DFT results

formula  space group  system  theory  calculated smallest direct gap [eV]
Be2C  Fm-3m  -2.25% uniaxial strain along [111]  WC  4.023